Computed values

- the reaction CH3N(CH2)CH2* → CH3N(CH)CH2* + H* on Al-terminated NiAl(100): rev-vdW-DF2 (remark: this method missed its lab check) barrier height from the adsorbed reactant to the transition state 1.20 eV
- hydroxylated anatase TiO₂(001) at a terminal OH coverage of 4.7 nm⁻², surface O atom (bonded to H and Ti, and to Ti of the adsorbate; 0.3 Å above the adsorbate-free surface's top heavy atom) beside the adsorbed product of the step O-H* + TiBr4 → O-TiBr3* + HBr, θ = 0.78 nm⁻²: r2SCAN ΔSCF on r2SCAN+rVV10 geometries (remark: its lab check passed, but had no case like this; the real surface's full reconstruction is left out; the product may have lower forms) O 1s binding energy (referenced to the vacuum level of the adsorbate-free surface, calibrated to one measured line) 537.32 eV, oxygen 1s core-electron binding energy shift (ΔCEBE) from the same level in the substrate 1.67 eV, initial-state O 1s chemical shift referenced to the substrate signal 0.52 eV, O 1s core-level shift from the substrate line (final-state part only) 1.15 eV
- 4H-SiC(000-1), with one F on each top C atom, etch step (*Si)3CF + H(g) → (*Si)2CHF + *Si• (H• breaking the C-Si back bond, from the C side), 0.98 nm² cell: r2SCAN+rVV10 (remark: on the hexagonally stacked one of this polytype's two terraces) highest occupied orbital energy of the initial slab on the absolute vacuum scale -7.76 eV, lowest unoccupied level of the slab relative to the vacuum level before reaction -5.63 eV, highest occupied eigenvalue of the reacted slab, referenced to the vacuum level, with no gas-phase products present -6.89 eV, vacuum-aligned lowest unoccupied level of the product slab, free of gaseous products -5.84 eV
- gaseous MoCl(NCMe), name: (acetonitrile)chloromolybdenum: G0W0@ωB97X-D3(BJ)//ωB97X-D3(BJ) (remark: not checked against measurements; a ground state's spin is unsure) binding energy of occupied level 13 counted down from the HOMO, degenerate levels counted once 26.1 eV, binding energy of occupied level 14 counted down from the HOMO, degenerate levels counted once 30.1 eV
- α-quartz GeO2 in P3121, Al on Ge's site next to Y on Ge's site, charge -1, spin 1/2, about C1 symmetry, nucleus: O with 1 Al at 1.72 Å and 1 Ge at 1.72 Å, 2.63 Å from the atom with the most spin: r2SCAN on HSE06 geometries ¹⁷O NQCC -5.97 MHz, N↑ − N↓ in the atom's Voronoi cell 0.050 electrons
- gaseous RuOBr3, name: tribromooxoruthenium: binary-encounter-Bethe (BEB) theory on G0W0 levels//ωB97X-D3(BJ) (remark: not checked against measurements) total EI cross section (10 eV) 0.0375 Å², total EI cross section (12 eV) 0.891 Å², total EI cross section (15 eV) 3.71 Å², total EI cross section (20 eV) 8.33 Å², total EI cross section (30 eV) 14.1 Å², total EI cross section (50 eV) 18.3 Å²
- amorphous indium gallium zinc oxide with an atomic ratio of In:Ga:Zn = 2:1:2, In atom (with a share of the trapped electrons; neighbours O at 2.08, 2.12 and 2.13 Å; nearest metal Ga at 2.65 Å; 2.03 Å from the defect) at an O vacancy holding one H (charge -1; as H on metal; the missing O was bonded to 1 In, 1 Ga and 1 Zn; nearest metals Ga at 1.5 Å, Zn at 1.9 Å, In at 2.0 Å, Zn at 3.4 Å and Zn at 3.7 Å): HSE06 ΔSCF on r2SCAN geometries (remark: not checked against measurements; a learned potential made the glass; it may ionize in a larger cell; metals trap two of the electrons, and in HSE06 such forms are almost never as stable as charge +1; without the cell's charged background, about 0.2 eV higher per unit of positive charge) core-electron binding energy shift ΔCEBE of In 3d from the In mean in the defect-free film -0.90 eV
- zinc blende gallium(III) arsenide, Cu–As defect pair (Cu_Ga–As_Ga), charge 0, atom: Cu with 4 As at 2.32 to 2.36 Å, part of the defect: r2SCAN ΔSCF (remark: such values missed their lab check, which had only other elements; one k-point can split like atoms by about 0.3 eV) Cu 2p binding energy minus that of copper substituting for gallium in charge state -2 0.71 eV, Cu 2p BE shift due to initial-state effects, relative to the Cu-on-Ga defect at q = -2 0.87 eV, core-hole screening contribution to the Cu 2p binding-energy shift with respect to substitutional Cu_Ga with charge -2 -0.16 eV
- GaF₃(011̄2) at its fivefold site, ligand transfer F* + BBr3 → Br* + BFBr2, which hands Br to a top Ga atom (originally bonded to 5 F), 2.01 nm² supercell: rev-vdW-DF2//r2SCAN+rVV10 (remark: not checked against measurements) E_ads before reaction (negative = bound) -1.00 eV, E_rxn, isolated reactants to isolated products -0.86 eV, energy change from the separated reactants to the products as adsorbed, desorption not included -0.99 eV, desorption energy (E_des) of the gas-phase product 0.14 eV
- gaseous LaH(NEtMe)2, name: bis(ethylmethylamido)hydridolanthanum: ωB97M-V without VV10//ωB97X-D3(BJ) permanent dipole moment (PDM) 2.64 D
- the reaction Ir(CH2CHCH2)2* + H* → Ir(CH2CHCH2)* + CH3CHCH2* on Ir(100): rev-vdW-DF2 (remark: this method puts whole depositions too far uphill) ΔE_rxn (species adsorbed separately) 0.31 eV
- tetragonal (P42/nmc) ZrO2 with Mg on 6.25% of the cation sites and compensating vacancies on 3.12% of the O sites, clamped to the polar phase's (001) plane at 0% biaxial strain, in its own lowest orientation, one quasi-random Zr30Mg2O62 cell: HSE06 on r2SCAN+rVV10 geometries (remark: the same calculation in r2SCAN+rVV10 missed its lab check; the polar phase is strongly distorted) total energy relative to the ferroelectric orthorhombic (Pca2_1) film -3.5 meV per formula unit
- zinc-blende GaSb in F-43m, Y on Ga's site, neutral, Y relaxed off the site, like an interstitial beside a vacancy, 1e20 defects/cm³: PBEsol (partly with r2SCAN force constants) + T-matrix and Boltzmann transport (remark: the same calculation in r2SCAN missed its lab check; from a small supercell, whose images affect the defect strongly; the host's gap nearly or wholly closes in this functional) relative decrease in lattice thermal conductivity κ_L at 300 K 69 %, added lattice thermal resistivity Δ(1/κ_L) at 300 K 74 m K/kW
- the third transition state in the aqueous cleavage of the Si-Si bond of Si(SiH3)2(OH)-SiH3 (a cluster model of silicon) by OH⁻, 2 further explicit waters, etchant at 1 mol/L, associative path; at this point: H transfer: ωB97M-V/SMD//B3LYP-D4 net atomic charge of the silicon centre from intrinsic atomic orbitals 1.06 e, IAO charge q(Si) of the leaving atom -0.04 e
- theta-Al2O3 in C2/m, vacancy of Al, on the Al site with 4 O neighbours at a mean 1.77 Å, net spin 2 μB at charge -1 and 1 μB at charge -2, in a metastable form at charge -1: DD-r2SCAN (remark: such barriers missed their lab check, and real ones can be far lower) nonradiative hole capture barrier in the Marcus approximation, charge state -2 before capture 0.19 eV
- monoclinic ZrO2 in P21/c, Rh on Zr's site, charge 0, spin 1/2, about C1 symmetry, nucleus: O with 1 Rh at 1.97 Å and 2 Zr at 2.17 to 2.21 Å, 1.97 Å from the atom with the most spin: HSE06 ¹⁷O HFC principal value A_ii (lowest in magnitude) 8.28 MHz, principal component of A(¹⁷O) with the second-largest magnitude 10.7 MHz, ¹⁷O principal hyperfine coupling constant (largest in magnitude) -44.4 MHz, core-polarization contribution to the ¹⁷O isotropic hyperfine coupling constant 13.7 MHz
- H diffusion along the Σ5 (210)[001] symmetric tilt grain boundary in bcc W: PBEsol (remark: the same calculation in r2SCAN missed its lab check) E_a along [001], with any defect formation energy included 0.21 eV, E_a along [12̄0], with any defect formation energy included 0.80 eV, activation energy in the easiest direction minus the bulk value 0.01 eV, activation enthalpy of s·δ·D_gb relative to volume diffusion, lowest-energy direction -1.04 eV
- InN(0001)-2x2 (N adatoms, otherwise H-covered), reaction SiH3* + H* → SiH4(g) (recombinative desorption) at an adatom and the nearest rest atom (N-SiH3 and In-H), 1.30 nm² supercell: transition-state theory on r2SCAN+rVV10 (remark: this method missed its lab check on barriers; the products lie above the transition state; the reference surface relaxed to a lower form) log10 of the rate coefficient for crossing the barrier, in s⁻¹, at 400 °C -8.0, log10 of the rate coefficient for crossing the barrier, in s⁻¹, at 550 °C -4.2, log10 of the rate coefficient for crossing the barrier, in s⁻¹, at 700 °C -1.5
- reaction Al(Me-amd)(C2H5)* → Al(Me-amd)* + C2H5* on Al/Cu-terminated η2-CuAl(001) (axes b < c < a), Me-amd: N,N'-dimethylacetamidinate: harmonic transition-state theory on rev-vdW-DF2 (remark: this method missed its lab check on barriers; a much lower path may exist) base-10 logarithm of the forward reaction rate constant in s⁻¹ at 200 °C -1.8, base-10 logarithm of the forward reaction rate constant in s⁻¹ at 300 °C 1.4, base-10 logarithm of the forward reaction rate constant in s⁻¹ at 400 °C 3.6, base-10 logarithm of the per-site reverse rate constant in s⁻¹ at 300 °C and unit coverages 6.7
- third intermediate in the aqueous cleavage of the Ti-O bond of Ti(OH)3-OSi(OH)3 (a cluster model of a silicate of Ti) by H2O2 (keeping its O-O bond), 3 further explicit waters, etchant at 1 mol/L, a path on which the metal first binds the new group; at this point: with the bond whole and a new group other than water on the metal: ωB97M-V/SMD//B3LYP-D4 Ti-O WBO (bond to leaving group) 0.79, net atomic charge of the titanium centre from intrinsic atomic orbitals 1.47 e, IAO charge q(O) of the leaving atom -0.93 e
- wurtzite AlN(0001) thin-film capacitor with its top and bottom Cr(111) electrodes shorted together, thickness 8 cation planes, bcc-Cr strained in plane to the ferroelectric, atomically sharp interfaces, monodomain: PBEsol with a finer k-mesh on r2SCAN+rVV10 geometries (remark: the same calculation in HSE06 missed its lab check; an electrode reconstructed) Schottky barrier for electrons Φ_Bn (P away from the contact) 1.78 eV, electron SBH at the interface on the head side of the polarization vector 2.18 eV, φ_Bp at the interface where P points from the electrode into the film 2.45 eV, hole barrier height for polarization directed toward the interface 2.06 eV
- COOH(ads) on Rh(211) with an initial EtCp coverage of 1.7 per nm², supercell area of 1.78 nm²: rev-vdW-DF2 net Bader charge of the adsorbate -0.35 e, work-function difference between the surface with and without the adsorbate 0.20 eV, ω_max of the adsorbate (harmonic) 3515 cm-1
- molybdenum in Im3̄m, Ca diffusion by exchange with a vacancy, substitutional on the Mo site, paired with V_Mo: RPBE on r2SCAN geometries (remark: the same calculation in r2SCAN missed its lab check on differences between solutes) intrinsic diffusion activation energy (equilibrium vacancies) 3.70 eV, activation energy for diffusion with a frozen-in vacancy concentration 0.91 eV
- copper dialuminide in I4/mcm, freestanding (101) thin film (t = 0.75 nm), 12 atomic layers thick, terminated on each side by Al 0.34 Å above the next Cu plane before relaxation, ordered top-side O adsorption at 4.3×10¹⁴ atoms/cm², [010] transport at 300 K: RPBE on rescaled r2SCAN geometries (remark: not checked against measurements) ballistic conductance per unit width for a Fermi level shift of -0.2 eV 4.88 G₀/nm, ballistic conductance per unit width for a Fermi level shift of -0.1 eV 4.53 G₀/nm, ballistic conductance per unit width for a Fermi level shift of +0.1 eV 4.57 G₀/nm, ballistic conductance per unit width for a Fermi level shift of +0.2 eV 5.23 G₀/nm